Within r²SCAN, LaSc4Mg5 (P4/mmm) is found to have a formation energy from the elements of -0.05 eV/atom.
Sr2ZnPtO6 (P21/c) was studied in r²SCAN, where its ρ_calc equals 7.11 g/cm^3.
Zn5Pd (Pmmn, #59) was studied in r²SCAN, where its average volume of palladium atoms by Bader partitioning equals 17.6 Å3 and its average volume of zinc atoms by Bader partitioning equals 13.2 Å3.
AgK2GeCl5 (Cmc2_1, #36) was studied in r2SCAN+rVV10, where its electric field gradient (EFG) Vzz at silver nuclei equals 8.07 ×10²¹ V/m², its Ag-site field-gradient asymmetry parameter equals 0.48, its electric field gradient (EFG) Vzz at germanium nuclei equals -6.77 ×10²¹ V/m², its Ge-site field-gradient asymmetry parameter equals 0.75, its magnitude of the Ge quadrupole coupling constant equals 32.1 MHz and its highest ν_NQR(Ge) equals 5.09 MHz.
Co3TaTi2 (Imma, #74) was studied in r²SCAN, where its ρλ along the worst axis equals 15.0 ×10⁻¹⁶ Ω m² and its transport spin polarization Pt equals 22 %.
Within r²SCAN, Y5SiS4 (I4/m) is found to have a Drude plasma energy ħΩ_p of 4.85 eV, an rms electron group velocity at EF of 7.70 ×10⁵ m/s, a ρ0λ product of 16.7 ×10⁻¹⁶ Ω m², a minimum plasma frequency of 4.62 eV, a plasma frequency along the direction where it is highest of 5.28 eV and a product of resistivity and electron mean free path along the most favourable axis of 14.3 ×10⁻¹⁶ Ω m².
HgTm (Pm-3m, #221) was studied in r²SCAN, where its DOS(EF) (with SOC) equals 0.58 per eV per atom.
Within r²SCAN, Pd8Ge2Te (C2/m, #12) is found to have a N(EF) of 0.33 per eV per atom.
Within r²SCAN, Ni2LaCa (Amm2, #38) is found to have a shortest Ni–Ni distance of 2.42 Å, a closest La–Ni contact distance of 2.89 Å and a closest Ca–Ni contact distance of 2.97 Å.
ZnV2 (P2_1/m, #11) was studied in r²SCAN, where its Drude plasma energy ħΩ_p equals 2.92 eV, its rms electron group velocity at EF equals 2.52 ×10⁵ m/s, its ρ0λ product equals 15.6 ×10⁻¹⁶ Ω m², its minimum plasma frequency equals 2.30 eV, its plasma frequency along the direction where it is highest equals 3.27 eV and its product of resistivity and electron mean free path along the most favourable axis equals 12.6 ×10⁻¹⁶ Ω m².
Within r²SCAN, Zn6HfMg2 (Immm, #71) is found to have a CIELAB lightness L* of 85, a CIELAB red-green coordinate a* of 1, a b* of 2 and a chroma (C*ab) of 2.
Within r²SCAN, Mg4CaSi3 (P4/mmm, #123) is found to have a shortest Si–Si distance of 2.38 Å, a closest Mg–Si contact distance of 2.70 Å and a closest Ca–Si contact distance of 3.35 Å.
NbTaSi2Sb2 (P4mm, #99) was studied in r²SCAN, where its Drude plasma energy ħΩ_p equals 2.35 eV, its rms electron group velocity at EF equals 4.80 ×10⁵ m/s, its ρ0λ product equals 45.4 ×10⁻¹⁶ Ω m², its minimum plasma frequency equals 2.30 eV, its plasma frequency along the direction where it is highest equals 2.38 eV and its product of resistivity and electron mean free path along the most favourable axis equals 42.8 ×10⁻¹⁶ Ω m².
Tl3Mg2SbTe6 (C2/m) was studied in r2SCAN+rVV10, where its formation energy from the elements equals -0.48 eV/atom.
PtTeCl2 (P2_1/m, #11) was studied in r2SCAN+rVV10, where its DOS effective mass md* of the conduction band equals 0.99 m0, its Nc at room temperature equals 2.5e+19 cm^-3, its splitting between the lowest and second-lowest conduction bands equals 0.12 eV, its hole eff. mass equals 1.3 m0, its mh* (DOS) equals 2.1 m0 and its 300 K effective density of valence-band states NV equals 7.7e+19 cm^-3.
Al5Ni3La2 (Ibam, #72) was studied in r²SCAN, where its average QTAIM charge of La equals 1.33 e, its average QTAIM charge of Ni equals -1.97 e and its average QTAIM charge of Al equals 0.65 e.